Simulation summary

monoclinic LiCo(CO₃)(PO₄) [P2₁, monoclinic] | r²SCAN+U | electron effective mass along the b axis 0.44 m₀ | me* (3° from [100]) 11 m₀
C12H18S6 [R-3] | r²SCAN+rVV10 | in-plane electron effective mass m*ab 6.8 m₀ | electron effective mass along c 5.4 m₀
tetragonal Ra₂Ca₂Bi₂O [I4/mmm, tetragonal] | r²SCAN+rVV10 | in-plane electron effective mass m*ab 0.16 m₀ | electron effective mass along c 1.1 m₀
monoclinic LiPb₂BrCl₄ [C2/m, monoclinic] | r²SCAN+rVV10 | electron effective mass along the b axis 0.31 m₀ | conduction-band effective mass at 14° from [101] 0.35 m₀ | conduction-band effective mass at 7° from [101̄] 0.78 m₀
monoclinic C₁₀H₁₁BrO₃ [Cc, monoclinic] | r²SCAN+rVV10 | effective mass mn* for electrons 6° away from the c axis 8.9 m₀ | effective electron mass at 6° to the a* axis 27 m₀
C9H14O2 [P21] | r²SCAN+rVV10 | electron effective mass along the b axis 3.0 m₀ | me* (2° from [100]) 15 m₀
monoclinic RbNp₂SbS₈ [Cm, monoclinic] | r²SCAN+rVV10 | electron effective mass along the a axis 2.5 m₀ | electron effective mass along the b axis 21 m₀
BaFe(SeO4)2 [P-1] | r²SCAN+U | me* (16° from [100]) 0.50 m₀ | electron effective mass at 14° from the b axis 0.51 m₀ | me* (⊥ ab) 0.62 m₀